Computed values

* coldwellite (Ag2Pd3S), (100) slab: DFT (r2SCAN) (remark: on (100), with the saddle 0.60 eV below the gas) r2SCAN E_act for surface dissociation of H2 (gas-phase initial state) 0.00 eV
* VCr3Li2O8 (R-3m, No. 166): r2SCAN+U magnetic moment per atom 0.0 μ_B/atom
* Os3Re on the Os(0001) substrate at a temperature of 160 °C and a pressure of 100 Pa: VASP (RPBE) minimum exchange energy with the second layer -0.43 eV, O + H activation energy Ea 1.62 eV, forward activation energy of the OH + H step 1.06 eV, log10 of the cleaning time in s 9.67
* CsAs4O6F (C2/m, No. 12): HSE06+D3 theoretical smallest valence-to-conduction band separation at the same k-point 4.36 eV, crystallographic density Dx 4.37 g/cm³